DFT results

compound	system	functional	remark	²⁹Si isotropic hyperfine coupling constant [MHz]	anisotropic HF interaction constant b for ²⁹Si (defined by A∥ = a + 2b) [MHz]
silicon	Y(i), charge +1, spin 1, about C3v symmetry, nucleus: Si with 4 Si at 2.33 to 2.50 Å and 1 Y at 2.87 Å, 2.87 Å from the atom with the most spin, mean of 3 alike	PBEsol on HSE06 geometries	the ground state is unsure; the isotropic part lacks core polarization	-1.70	-3.90